Calculated properties

CoSi₂(111) without adsorbates, its outer trilayer consisting of one Co plane between two Si planes, surface Si atom (bonded to 3 Co and 2 Si, and to N of the adsorbate; 0.1 Å above the adsorbate-free surface's top heavy atom; one of 2 alike) beside intact adsorbed SiH2(NEt2)2, surface coverage 0.91 nm⁻²
functional: r2SCAN on r2SCAN+rVV10 geometries
remark: partly dissociated, with a bond stretched by over 18%; at best metastable, as a reacted form is lower
initial-state Bader charge of Si (no core hole): 1.06 e
Q_Bader of Si (final state, incl. core-hole charge): 0.19 e